When the reaction O-H* + Hf(MeCp)2Me(OMe) → O-Hf(MeCp)2Me* + MeOH (Hf(MeCp)2Me(OMe) = methoxo(methyl)bis(methylcyclopentadienyl)hafnium) at a full inhibitor layer of (dimethylamino)trimethylsilane (bound by SiMe3(NMe2) + H* → SiC3H9* + C2H7N; 2.8 per nm²), less one molecule per cell, on a-SiO2 with an OH site density of 4.1 sites/nm² (1.45 nm² supercell) is calculated with HSE06-D3(BJ)//r2SCAN+rVV10 (remark: not checked against measurements; an unconfirmed saddle; one patch of a glass that a learned potential made; the slab has a lower form), the apparent barrier (transition state vs. separated reactants) is -0.25 eV, the activation barrier from the adsorbed state is 0.79 eV and the E_TS(inhibited) − E_TS(uninhibited), each at its best site is 0.69 eV.